Simulation summary

Task: estimate the DFT-HSE06 result for copper substituting for silicon (Cu_{Si}) (next to 8 Mo and 2 Si) in Mo5Si3 (space group C2/c, #15) (1 in 12).
Answer: ΔE_sub 1.33 eV

Task: estimate the DFT-r2SCAN result for Hg substituting for In in LaZnIn (space group P63mc) (1 in 8).
Answer: ΔE_sub 0.43 eV

Q: What does DFT-r2SCAN give for copper substituting for zinc (Cu_{Zn}) (site 2 of 2) in HZn2BO4 (space group P2_1, #4) (1 in 8)?
A: The ΔE_sub is 2.38 eV.

Q: What does DFT-HSE06 give for aluminum substituting for manganese (Al_{Mn}) in Mg2MnO3 (space group Immm, #71) (1 in 6) (remark: doubtful: it includes the strain energy of another functional's geometry)?
A: The ΔE_sub is 0.82 eV.